| crystal | system | method | remark | bond length O-Si [Å] | bond length O-Cu (to the adsorbate) [Å] |
|---|---|---|---|---|---|
| (101) surface of α-cristobalite SiO₂ with a single-silanol density of 4.9 nm⁻² | surface O atom (bonded to Si, and to Cu of the adsorbate; 0.4 Å below the adsorbate-free surface's top heavy atom) beside the adsorbed product of the step O-Cu(hfac)* + HCOOH → O-Cu(O2CH)* + Hhfac (earlier: Cu(hfac)2 binds at O-H and loses hfac as Hhfac), coverage 0.61 per nm² | r²SCAN+rVV10 | the product may have lower forms | 1.60 | 1.85 |